YTaN₂ (Pnma), Si at infinite dilution by DFT-r2SCAN → ΔH_sol(Si on N site) 2.60 eV, ΔH_sol(Si on N site) at saturation 3.49 eV, misfit volume of substitutional silicon on the nitrogen sublattice 12.9 Å3
InHf₃N₂ (P6₃/mmc), Si at infinite dilution by DFT-r2SCAN → ΔH_sol(Si on N site) 1.40 eV, ΔH_sol(Si on N site) at saturation 2.86 eV, misfit volume of substitutional silicon on the nitrogen sublattice 15.9 Å3